Fe5Mn3 (space group I4/mmm) was studied in PBEsol, where its density of states within about 0.2 eV of the Fermi level equals 1.170 states/eV per atom, its spin polarisation near the Fermi level equals 52.66 %, its shear modulus (Hill average) equals 105.5 GPa, its Young's modulus (Hill average) equals 277.3 GPa, its elastic constant C11 equals 434.8 GPa and its elastic constant C12 equals 93.53 GPa.
Within MACE-MPA-0 (machine-learned potential), RhIrBaO₆ (space group P312) is found to have an elastic constant C44 of 23.98 GPa, a Poisson's ratio (Hill average) of 0.349, a longitudinal speed of sound in a polycrystal of 4.376 km/s, a transverse speed of sound in a polycrystal of 2.108 km/s and an elastic Debye temperature of 281.5 K.
Within DD-RSH-CAM, ordered Rb₂Zr₀.₅Ti₀.₅P₂ (space group I222) is found to have a theoretical smallest direct gap of 1.562 eV.
Within r2SCAN, ZnZrMg (space group P4/nmm) is found to have a bulk modulus of 70 GPa.